Computed values

3R-AgInO2
functional: HSE06
formation energy: -1.12 eV/atom

orthorhombic IrPt2CoAl4 (space group Cmmm, orthorhombic)
functional: BLYP
remark: doubtful: it includes the strain energy of another functional's geometry
formation energy: -0.82 eV/atom

orthorhombic Cu2HgSnS4 (space group Aem2, orthorhombic)
functional: PBEsol
formation energy: -0.27 eV/atom

MnGeSb2O8 (space group Cmmm)
functional: r²SCAN+rVV10
remark: not the ground state
formation energy: -1.75 eV/atom